| Compound | Symmetry | System | Theory | Mean atomic volume [Å3/atom] |
|---|---|---|---|---|
| half-Heusler TiIrSb | F-43m | at 2 GPa | HSE | 18.8 |
| Ti2CuP3 | P-4m2, no. 115 | - | SG4 | 13.9 |
| AlScN2 | P4/mmm, no. 123 | at a pressure of 6 GPa | GGA-PBEsol | 9.7 |
| Al2GaBP4 | P3m1, no. 156 | (0001)-plane biaxial strain: +0.5% | r²SCAN | 18.4 |
| Al2In2AsSb3 | Pmm2, no. 25 | - | vdW-DF2 | 33.9 |
| Sc2AsO | R-3m, no. 166 | - | r²SCAN | 15.4 |
| PbAg2MgS4 | P-42m, no. 111 | - | DFT-LDA | 23.1 |
| CoK2F2Br2 | C2/m, no. 12 | - | r2SCAN+rVV10 | 21.8 |